{"formula": "gaseous Cu(dmae)2", "case": "name: bis(2-dimethylaminoethoxo)copper", "xc": "ωB97X-D3(BJ)", "q_Hirshfeld(Cu) [e]": 0.57, "Hirshfeld charge on each 2-dimethylaminoethoxo ligand [e]": -0.28, "Hirshfeld spin on Cu": 0.66, "Hirshfeld spin population on each 2-dimethylaminoethoxo ligand": 0.17}